Simulation summary

[r²SCAN] Pd2Si (P-62m), interstitial Si (remark: not checked against measurements; the vibrations may not be converged with the k-points; a lower path may exist; the crystal distorts easily, so it may depend on the cell; may be far off, as the crystal is nearly unstable): Vineyard attempt frequency in the basal plane = 58 THz